DFT results

clean NiSi(010) slab (Miller indices referred to the Pnma cell with b shortest), surface Si atom (bonded to 4 Ni and Si, and to I of the adsorbate; 0.1 Å above the adsorbate-free surface's top heavy atom) beside reacted HI (split into I (on Si) and H (on Si)), θ = 0.89 nm⁻² by r2SCAN on r2SCAN+rVV10 geometries (remark: the thin slab distorts; the surface is metastable, as it has a lower form; other products may be lower) => ground-state q_Bader(Si) 0.61 e, final-state partial charge on Si from Bader analysis, including the charge of the core hole -0.27 e
bare Si(100), with buckled dimers (p(2×2)), surface Si atom (bonded to 3 Si, and to O of the adsorbate; 0.4 Å below the adsorbate-free surface's top heavy atom) beside intact adsorbed SiMe3(OH), coverage 0.85 per nm² by r2SCAN on r2SCAN+rVV10 geometries (remark: at best metastable, as a reacted form is lower) => ground-state q_Bader(Si) 0.24 e, final-state partial charge on Si from Bader analysis, including the charge of the core hole -0.50 e
clean C54 TiSi2(001) surface, surface Si atom (bonded to 2 Si and 4 Ti, and to Si of the adsorbate; 0.2 Å below the adsorbate-free surface's top heavy atom) beside intact adsorbed trisilylamine, θ = 0.64 nm⁻² by r2SCAN on r2SCAN+rVV10 geometries (remark: the thin slab distorts; the surface is metastable, as it has a lower form; at best metastable, as a reacted form is lower; a bond of the surface opens) => ground-state q_Bader(Si) -0.61 e, final-state partial charge on Si from Bader analysis, including the charge of the core hole -1.30 e
sinoite (Si2N2O), substitutional B on the Si site complexed with N on the O site, charge +2, atom: Si with 3 N at 1.65 Å, 2.1 Å from the defect by DFT-r2SCAN (remark: the ground state's spin is unsure; the vacancy's electrons may be shared out unevenly) => Si Bader charge q (ground state) 2.95 e, Δq_Bader(Si) relative to the pristine bulk -0.18 e
amorphous Si3N4 with 4.3 NH2 and 4.3 NH per nm², surface Si atom (bonded to 3 N, and to N of the adsorbate; 1.4 Å below the adsorbate-free surface's top heavy atom) beside intact adsorbed Sn(NMe2)4, coverage 0.86 per nm² by r2SCAN on r2SCAN+rVV10 geometries (remark: one small patch, and a learned potential made the glass; the surface is metastable, as it has a lower form; partly dissociated, with a bond stretched by over 18%; a bond of the surface opens) => ground-state q_Bader(Si) 3.05 e, final-state partial charge on Si from Bader analysis, including the charge of the core hole 2.94 e
amorphous SiO2 with 4.1 OH per nm², surface Si atom (bonded to 3 O, and to C of the adsorbate; 3.5 Å below the adsorbate-free surface's top heavy atom) beside reacted AlEt3 (split into C4H10Al (on O) and C2H5 (on Si)), coverage 0.69 per nm² by r2SCAN on r2SCAN+rVV10 geometries (remark: one small patch, and a learned potential made the glass; the surface is metastable, as it has a lower form; other products may be lower) => ground-state q_Bader(Si) 3.11 e, final-state partial charge on Si from Bader analysis, including the charge of the core hole 2.97 e
CoSi2(111) (bare, Si-Co-Si termination), surface Si atom (bonded to 3 Co and 2 Si, and to O of the adsorbate; level with the adsorbate-free surface's top heavy atom) beside intact adsorbed COS, θ = 0.91 nm⁻² by r2SCAN on r2SCAN+rVV10 geometries (remark: at best metastable, as a reacted form is lower) => ground-state q_Bader(Si) 1.15 e, final-state partial charge on Si from Bader analysis, including the charge of the core hole 0.30 e
4H-SiC (No. 186), substitutional N on the C site complexed with an O interstitial defect, polytype 4H, defect charge -1, C position with 4-fold Si coordination at 1.89 Å by DFT-r2SCAN => 2-atom average of the Si net atomic charge (Bader) at 1.5 Å from the defect center 2.81 e, Q_Si (Bader, single atom at r = 2.5 Å from the defect centre) 2.81 e, Q_Si (Bader, single atom at r = 2.6 Å from the defect centre) 2.81 e, 4-atom average of the C net atomic charge (Bader) at 2.7 Å from the defect center -2.70 e, Q_Si (Bader, single atom at r = 2.7 Å from the defect centre) 2.78 e, Q_Si (Bader, single atom at r = 2.8 Å from the defect centre) 2.71 e
uncovered (111) face of rhodium, Si atom (in ISi; bonded to I, and to 3 Rh of the surface) of reacted SiI4 (split into ISi (on Rh) and 3 × I (on Rh)), θ = 1.01 nm⁻² by r2SCAN on r2SCAN+rVV10 geometries (remark: other products may be lower) => ground-state q_Bader(Si) 1.38 e, final-state partial charge on Si from Bader analysis, including the charge of the core hole 0.22 e, Bader electrons gained by the adsorbate upon core-hole creation (overestimates the charge transfer) 1.79
hydroxylated (-111) surface of monoclinic HfO2 with 2.3 terminal and 2.3 bridging OH groups per nm², Si atom (in Cl5Si2; bonded to 3 Cl and Si, and to O of the surface) of reacted Si2Cl6 (split into Cl5Si2 (on Hf and O) and Cl (on Hf)), θ = 0.76 nm⁻² by r2SCAN on r2SCAN+rVV10 geometries (remark: other products may be lower) => ground-state q_Bader(Si) 2.27 e, final-state partial charge on Si from Bader analysis, including the charge of the core hole 1.39 e, Bader electrons gained by the adsorbate upon core-hole creation (overestimates the charge transfer) 0.32
adsorbate-free (100) surface of Si0.5Ge0.5 with p(2×2)-ordered tilted dimers, surface Si atom (bonded to Si and 2 Ge, and to C of the adsorbate; 0.5 Å below the adsorbate-free surface's top heavy atom) beside reacted AlMe3 (split into C2H6Al (on Ge and Si) and CH3 (on Si)), θ = 0.82 nm⁻² by r2SCAN on r2SCAN+rVV10 geometries (remark: one random arrangement of the alloy; other products may be lower) => ground-state q_Bader(Si) 0.49 e, final-state partial charge on Si from Bader analysis, including the charge of the core hole -0.37 e
bare (0001) surface of α-Al2O3, Si atom (bonded to N and 3 C) of intact adsorbed SiMe3(NMe2), θ = 0.73 nm⁻² by r2SCAN on r2SCAN+rVV10 geometries => ground-state q_Bader(Si) 2.84 e, final-state partial charge on Si from Bader analysis, including the charge of the core hole 2.04 e, Bader electrons gained by the adsorbate upon core-hole creation (overestimates the charge transfer) 0.08
monoclinic ZrO2 (No. 14), substitutional F on the O site complexed with substitutional Si on the Zr site, charge +1, on the O site with 3 Zr at 2.05 to 2.16 Å, atom: Si with 5 O at 1.71 to 1.83 Å, part of the defect by DFT-r2SCAN => Si Bader charge q (ground state) 3.18 e
uncovered (0001) face of ruthenium, Si atom (bonded to N and 3 C) of intact adsorbed trimethyl(pyrrolidino)silane, θ = 0.99 nm⁻² by r2SCAN on r2SCAN+rVV10 geometries (remark: the hole is probably overscreened in this small cell) => final-state partial charge on Si from Bader analysis, including the charge of the core hole 2.07 e, Bader electrons gained by the adsorbate upon core-hole creation (overestimates the charge transfer) 0.45
bare AlN(10-10) surface, Si atom (bonded to 3 C and N) of intact adsorbed SiMe3(NMe2), θ = 1.08 nm⁻² by r2SCAN on r2SCAN+rVV10 geometries (remark: at best metastable, as a reacted form is lower) => ground-state q_Bader(Si) 2.83 e, final-state partial charge on Si from Bader analysis, including the charge of the core hole 1.95 e, Bader electrons gained by the adsorbate upon core-hole creation (overestimates the charge transfer) 0.14
amorphous SiO2 between TiN(001) electrodes with 1.7 more O per nm², Si atom (bonded to 4 O at 1.60 to 1.63 Å; 4.6 Å into the amorphous SiO2 from the electrode's outer plane) in a stack by DFT-r2SCAN (remark: one small model of the interface) => q_Bader(Si) in the ground state 3.35 e, increase in electron population on the core-hole atom from states within about 1 eV of the Fermi energy 0.00
Mo(110), with half a layer of O in threefold hollows (2×1), Si atom (in ClH2Si; bonded to 2 H and Cl, and to O of the surface) of reacted SiH2Cl2 (split into ClH2Si (on O) and Cl (on Mo)), coverage 0.89 per nm² by r2SCAN on r2SCAN+rVV10 geometries (remark: other products may be lower) => ground-state q_Bader(Si) 2.83 e, final-state partial charge on Si from Bader analysis, including the charge of the core hole 2.21 e, Bader electrons gained by the adsorbate upon core-hole creation (overestimates the charge transfer) 0.57
HfSiO4 (No. 141), substitutional N on the O site, net charge -1 e by DFT-r2SCAN => Q_Si (Bader, single atom at r = 1.6 Å from the defect centre) 3.14 e, Q_Hf (Bader, single atom at r = 2.0 Å from the defect centre) 2.66 e, Q_Hf (Bader, single atom at r = 2.1 Å from the defect centre) 2.68 e, 2-atom average of the O net atomic charge (Bader) at 2.5 Å from the defect center -1.48 e, 2-atom average of the O net atomic charge (Bader) at 2.8 Å from the defect center -1.47 e, 4-atom average of the O net atomic charge (Bader) at 2.9 Å from the defect center -1.48 e